Simulation summary

According to DFT-r2SCAN, an Zr atom inserted into amorphous WN (seeded in the largest open-volume sites and relaxed, site-averaged) (remark: a learned potential made the glass) has a Bader charge of Zr at the saddle point of the lowest-barrier hop of 2.13 e, an atomic volume of Zr from Bader analysis, saddle point of the easiest hop of 11.8 Å3, a magnetic moment of Zr at the saddle point of the jump with the lowest migration barrier of 0.0 μB and a nearest-neighbor distance of Zr at the saddle point of the lowest-barrier hop of 2.11 Å.
According to r2SCAN on r2SCAN+rVV10 geometries, a surface Zr atom (bonded to 7 O, and to Cl of the adsorbate; 1.1 Å below the adsorbate-free surface's top heavy atom) beside reacted Si(nPr)Cl3 (split into C3H7Cl2Si (on O and Zr) and Cl (on Zr)) on hydroxylated monoclinic ZrO2(-111), with 4.5 bridging OH per nm² (coverage 0.75 per nm²) (remark: other products may be lower) has a Bader effective charge of zirconium in the ground state of 2.69 e and a Bader atomic charge q(Zr) in the core-hole final state, hole charge counted of 2.71 e.
At the DFT-r2SCAN level, the (C_{O}–Zr_{Hf}) defect complex in monoclinic hafnia in No. 14 (charge -2, on the O site with 4 Hf at 2.14 to 2.25 Å, atom: Zr with 6 O at 2.09 to 2.29 Å and 1 C at 2.10 Å, part of the defect) shows a ground-state partial charge on zirconium from Bader analysis of 2.48 e.
At the DFT-r2SCAN level, a Zr atom (bonded to 7 O at 1.99 to 2.52 Å; 3.1 Å into the orthorhombic Hf0.5Zr0.5O2 from the electrode's outer plane that the polarization points towards) in a stack of orthorhombic Hf0.5Zr0.5O2 sandwiched between W(001) electrodes with 6.0 additional O atoms/nm² (remark: one small model of the interface; the stack has a lower, rebuilt form) shows a Bader atomic charge Q_B(Zr) in the electronic ground state of 2.63 e and an occupancy gain of the atom carrying the core hole (states within about ±1 eV of E_F) of 0.67.
At the r2SCAN on r2SCAN+rVV10 geometries level, a Zr atom (bonded to 4 N) of gaseous tetrakis(diethylamido)zirconium (Zr(NEt2)4) (free gas-phase molecule) shows a Bader effective charge of zirconium in the ground state of 2.34 e and a Bader atomic charge q(Zr) in the core-hole final state, hole charge counted of 2.24 e.
At the DFT-r2SCAN level, B-site Zr at the (111) ISF in boron nitride in No. 216 (in the q = +1 charge state) shows a net atomic charge of Zr from Bader analysis, site nearest the fault plane of 2.29 e, a distance between zirconium and its closest atom, for Zr on the site nearest the fault plane of 1.924 Å, a zirconium Bader net charge away from the fault (bulk-like site) of 2.26 e and a shortest interatomic distance to Zr at a site far from the fault of 1.907 Å.
According to r2SCAN+rVV10, a single Zr atom on free-standing graphene with an N-doped divacancy (4 rim C atoms replaced by N) (in its adsorbed configuration) has a Q_B(Zr) of 1.82 e, a Hirshfeld spin moment of Zr of 0.88 μB, a total magnetization of 1 μB, a shortest Zr–N interatomic distance of 2.09 Å and a shortest Zr–C interatomic distance of 2.69 Å.
At the DFT-r2SCAN level, Zr_Al at the (112) APB in ruthenium aluminide in No. 221 (1/2[11-1] shift, after a sideways translation away from the ideal geometry) shows a net atomic charge of Zr from Bader analysis, site nearest the fault plane of 1.40 e, a distance between zirconium and its closest atom, for Zr on the site nearest the fault plane of 2.591 Å, a zirconium Bader net charge away from the fault (bulk-like site) of 1.59 e, a shortest interatomic distance to Zr at a site far from the fault of 2.654 Å and a V_rel (far from the fault) of 8.7 Å3.
At the DFT-r2SCAN level, the (C_{O}–C_{O}) defect complex in ordered Hf0.5Zr0.5O2 in No. 7 (polar orthorhombic phase, alternating Hf and Zr (001) planes, charge state 0, at the O site coordinated by 2 Hf (2.12–2.24 Å) and 2 Zr (2.15–2.26 Å) and the O site coordinated by 2 Hf (2.13–2.25 Å) and 2 Zr (2.13–2.26 Å)) shows an average partial charge from Bader analysis of 2 zirconium atoms 2.1 Å away from the defect center of 2.45 e, a net Bader charge of one oxygen atom located 2.7 Å from the centre of the defect of -1.31 e, an average partial charge from Bader analysis of 2 oxygen atoms 2.9 Å away from the defect center of -1.31 e, a net Bader charge of one hafnium atom located 2.9 Å from the centre of the defect of 2.61 e, a net Bader charge of one hafnium atom located 3.0 Å from the centre of the defect of 2.62 e and an average partial charge from Bader analysis of 2 oxygen atoms 3.0 Å away from the defect center of -1.34 e.
At the r2SCAN on r2SCAN+rVV10 geometries level, a Zr atom (in Cl3Zr; bonded to 3 Cl, and to Si of the surface) of the adsorbed product of the step Si-H* + ZrCl4 → Si-ZrCl3* + HCl on (2×1)-reconstructed Si(100) surface with each dimer atom capped by one H (coverage 0.85 × 10¹⁴ cm⁻²) (remark: the product may have lower forms; less sure, as electrons probably drifted into a level that the hole pulls down) shows a Bader atomic charge q(Zr) in the core-hole final state, hole charge counted of 1.81 e and a change in adsorbate Bader electron population from the ground state to the core-hole state (overestimates electron transfer) of 0.77.
At the DFT-r2SCAN level, Zr on Ti's site in TiAl3 in I4/mmm shows a net Bader charge of zirconium of 0.76 e, a local magnetic moment on Zr of 0.0 μB, a relaxation volume ΔV_rel of 7.5 Å3 and a d_min(Zr-Al) of 2.76 Å.
At the r2SCAN on r2SCAN+rVV10 geometries level, a Zr atom (bonded to 4 N, and to N of the surface) of intact adsorbed Zr(NMe2)4 on a-Si3N4 with 4.3 NH2/nm² and 4.3 NH/nm² (coverage 0.86 × 10¹⁴ cm⁻²) (remark: one small patch, and a learned potential made the glass; the surface is metastable, as it has a lower form; partly dissociated, with a bond stretched by over 18%; a bond of the surface opens) shows a Bader effective charge of zirconium in the ground state of 2.35 e, a Bader atomic charge q(Zr) in the core-hole final state, hole charge counted of 2.25 e and a change in adsorbate Bader electron population from the ground state to the core-hole state (overestimates electron transfer) of 0.18.
According to r2SCAN+rVV10, one zirconium atom on an unsupported 1H-phase WS2 monolayer with one sulfur vacancy on the upper side (where the adatom comes to rest after approaching the upper face) has a Q_B(Zr) of 1.33 e, a Hirshfeld spin moment of Zr of 0.00 μB, a total magnetization of 0 μB and a shortest Zr–W interatomic distance of 2.74 Å.
According to r2SCAN on r2SCAN+rVV10 geometries, a surface Zr atom (bonded to 6 N; 2.3 Å below the surface's top heavy atom; one of 13 alike) of clean ZrN(100) has a Bader effective charge of zirconium in the ground state of 1.90 e and a Bader atomic charge q(Zr) in the core-hole final state, hole charge counted of 1.51 e.
According to DFT-r2SCAN, V_{Zr} in zirconium silicate in No. 141 (charge -4, atom: Zr with 8 O at 1.97 to 2.45 Å, 3.5 Å from the defect) has a ground-state partial charge on zirconium from Bader analysis of 2.72 e and a shift in the QTAIM atomic charge of Zr from its value in the defect-free crystal of -0.03 e.
At the r2SCAN on r2SCAN+rVV10 geometries level, a Zr atom (in Cl3Zr; bonded to 3 Cl, and to 2 O of the surface) of the adsorbed product of the step O-H* + ZrCl4 → O-ZrCl3* + HCl on hydroxyl-terminated wurtzite ZnO(0001) with bridging OH at a surface density of 5.6 nm⁻² (coverage 0.92 × 10¹⁴ cm⁻²) (remark: the slab has an unscreened polarization field; the product may have lower forms; less sure, as electrons probably drifted into a level that the hole pulls down) shows a Bader atomic charge q(Zr) in the core-hole final state, hole charge counted of 2.44 e and a change in adsorbate Bader electron population from the ground state to the core-hole state (overestimates electron transfer) of 0.56.
According to r2SCAN on r2SCAN+rVV10 geometries, a Zr atom (bonded to 4 O) of gaseous tetraisopropoxozirconium (Zr(OiPr)4) (isolated molecule) has a Bader effective charge of zirconium in the ground state of 2.60 e and a Bader atomic charge q(Zr) in the core-hole final state, hole charge counted of 2.64 e.
At the r2SCAN on r2SCAN+rVV10 geometries level, a Zr atom (in C9H24N3Zr; bonded to 3 N, and to 3 O of the surface) of reacted Zr(NEtMe)4 (split into C9H24N3Zr (on O and Si) and C3H8N (on Si)) on dried amorphous SiO2 surface with strained, exposed Si and a free OH density of 1.4 nm⁻² (coverage 0.69 × 10¹⁴ cm⁻²) (remark: one small patch, and a learned potential made the glass; the surface is metastable, as it has a lower form; other products may be lower) shows a Bader effective charge of zirconium in the ground state of 2.47 e, a Bader atomic charge q(Zr) in the core-hole final state, hole charge counted of 2.41 e and a change in adsorbate Bader electron population from the ground state to the core-hole state (overestimates electron transfer) of 0.31.
At the DFT-r2SCAN level, the (Zr_{In}–O_{i}) defect complex in bixbyite indium(III) oxide (charge +1, on the In site with 6 O at 2.13 to 2.23 Å, atom: Zr with 7 O at 2.09 to 2.21 Å, part of the defect) shows a ground-state partial charge on zirconium from Bader analysis of 2.63 e.
According to DFT-r2SCAN, Zr substituting for Al at an IDB*-type inversion domain boundary on (10-10) in aluminum nitride in No. 186 (in the q = +1 charge state) has a net atomic charge of Zr from Bader analysis, site nearest the fault plane of 2.32 e, a distance between zirconium and its closest atom, for Zr on the site nearest the fault plane of 2.029 Å, a zirconium Bader net charge away from the fault (bulk-like site) of 2.31 e and a shortest interatomic distance to Zr at a site far from the fault of 2.035 Å.
At the r2SCAN (VASP) level, Zr on In's site at the coherent twin boundary on (111) in InP in F-43m (a rotation twin, charge +1) shows a net atomic charge of Zr from Bader analysis, site nearest the fault plane of 1.8 e, a distance from Zr on the site closest to the fault plane to its nearest P neighbor of 2.531 Å, an off-center displacement of Zr at the site closest to the fault plane of 0.01 Å, a zirconium Bader net charge away from the fault (bulk-like site) of 1.9 e, a d_min(Zr–P) far from the fault of 2.539 Å and an off-center displacement of Zr far from the fault of 0.00 Å.
According to DFT-r2SCAN, a Zr atom (bonded to 7 O at 2.04 to 2.38 Å; 5.4 Å into the orthorhombic Hf0.5Zr0.5O2 from the electrode's outer plane that the polarization points towards) in a stack of orthorhombic Hf0.5Zr0.5O2 between TiN(111) electrodes with 5.6 more O per nm² (remark: one small model of the interface; the oxide has a head-to-head domain wall) has a Bader atomic charge Q_B(Zr) in the electronic ground state of 2.47 e.
At the r2SCAN (VASP) level, Zr on Ga's site at the coherent twin boundary on (111) in GaAs in F-43m (a rotation twin, charge +1) shows a net atomic charge of Zr from Bader analysis, site nearest the fault plane of 1.7 e, a distance from Zr on the site closest to the fault plane to its nearest As neighbor of 2.584 Å, an off-center displacement of Zr at the site closest to the fault plane of 0.02 Å, a zirconium Bader net charge away from the fault (bulk-like site) of 1.7 e, a d_min(Zr–As) far from the fault of 2.593 Å and an off-center displacement of Zr far from the fault of 0.01 Å.
According to r2SCAN+rVV10, single Zr adatom on a free-standing pristine hexagonal SiO2 bilayer (in its adsorbed configuration) has a Q_B(Zr) of 0.78 e, a Hirshfeld spin moment of Zr of 2.21 μB, a total magnetization of 2 μB, a shortest Zr–O interatomic distance of 2.55 Å and a shortest Zr–Si interatomic distance of 3.17 Å.
At the r2SCAN+rVV10 level, one Zr atom on free-standing monolayer 1H-MoS2 with two neighbouring empty S columns (where it lands) shows a Q_B(Zr) of 1.35 e, a Hirshfeld spin moment of Zr of 0.00 μB, a total magnetization of 0 μB, a shortest Zr–S interatomic distance of 2.63 Å and a shortest Zr–Mo interatomic distance of 2.65 Å.
According to DFT-r2SCAN, a Zr atom (bonded to 7 O at 2.09 to 2.39 Å; 2.3 Å from the defect's centre; 3.1 Å into the monoclinic ZrO2(010) from the electrode's outer plane) at an O vacancy (2.0 Å into the monoclinic ZrO2(010) from the electrode's outer plane) in a stack of O-enriched TiN(001)/monoclinic ZrO2(010)/TiN(001) heterostructure (O excess of 5.5 nm⁻²) (remark: one small model of the interface; includes a wider rearrangement of the stack; atoms move off their sites; the defect has rebonded away from its first site) has a Bader atomic charge Q_B(Zr) in the electronic ground state of 2.68 e and an occupancy gain of the atom carrying the core hole (states within about ±1 eV of E_F) of 0.55.
According to DFT-r2SCAN, a Zr atom (bonded to 4 O at 1.93 to 2.14 Å and 2 Pt at 2.78 to 2.93 Å; 2.3 Å into the amorphous ZrO2 from the electrode's outer plane) in a stack of ZrO2 (amorphous) between the (111) faces of two platinum electrodes (remark: one small model of the interface) has a Bader atomic charge Q_B(Zr) in the electronic ground state of 2.51 e and an occupancy gain of the atom carrying the core hole (states within about ±1 eV of E_F) of 0.14.
At the rev-vdW-DF2 level, one Zr atom on free-standing monolayer 1H-NbS2 with one S vacancy in the upper face (where it lands from above) shows a Q_B(Zr) of 1.18 e, a Hirshfeld spin moment of Zr of 0.00 μB, a total magnetization of 0 μB, a shortest Zr–S interatomic distance of 2.42 Å and a shortest Zr–Nb interatomic distance of 2.85 Å.